First-principles data

WC gives Zr$_{3}$AlCN (space group No. 164) (remark: doubtful: it includes the strain energy of another functional's geometry) a heat of formation of -1.1 eV atom⁻¹.
DFT-PBEsol gives cubic MnZrF$_{6}$ (space group No. 225) a frequency of the lowest Γ-point optical mode (negative values denote imaginary frequencies) of 17.70 1/cm.
r²SCAN+D3(BJ) predicts that TiSe$_{3}$ (space group No. 63) has a heat of formation of -1.0 eV atom⁻¹.
r²SCAN-L predicts that Ge$_{3}$SiO$_{8}$ (space group No. 65) has a volume per atom of 9 Å3/atom.
DFT-HSE06 gives Ba$_{5}$Sb$_{2}$OS (space group No. 123) a theoretical min. direct gap of 1.162 eV.
DFT-PBEsol predicts that In$_{6}$Al$_{2}$P$_{5}$As$_{3}$ (space group No. 8) has a m$_{h}$* (harmonic average over directions) of 0.132 m_e.
DFT-r2SCAN predicts that SrAl2C2 (space group P-3m1) has a Debye temperature from elastic constants of 714.4 K.
optPBE-vdW predicts that Hf$_{2}$NiGa$_{3}$ (space group No. 166) has a density of electronic states g(E) within roughly 0.4 eV on either side of the Fermi level of 0.758 states/eV per atom.